DFT results

ordered Mg$_{0.25}$Cd$_{0.25}$Zn$_{0.5}$Se (Pm) | PBE | calculated density: 4.670 g/cm³ | mean nearest-neighbour distance: 2.524 Å | average nearest-neighbor distance around Cd (CN = 4): 2.651 Å | average nearest-neighbor distance around Mg (CN = 4): 2.569 Å
ZnCdTi2O6 (R3) | PBEsol | calculated density: 5.589 g/cm³ | mean nearest-neighbour distance: 1.926 Å | a: 5.164 Å | c-axis length: 14.26 Å | average nearest-neighbor distance around Zn (CN = 6): 2.143 Å | average nearest-neighbor distance around Cd (CN = 6): 2.296 Å
ordered BiSb$_{0.5}$As$_{1.5}$ (Cm) | PBE | calculated density: 7.379 g/cm³ | mean nearest-neighbour distance: 2.703 Å | a: 8.052 Å | lattice constant b: 12.52 Å | c-axis length: 7.230 Å | lattice parameter β (conventional cell): 109.3 deg
ordered LiI$_{0.25}$Cl$_{0.75}$ (Pm-3m) | PBE | calculated density: 2.708 g/cm³ | mean nearest-neighbour distance: 2.715 Å | a: 5.429 Å | average nearest-neighbor distance around Cl (CN = 6): 2.715 Å | average nearest-neighbor distance around I (CN = 6): 2.715 Å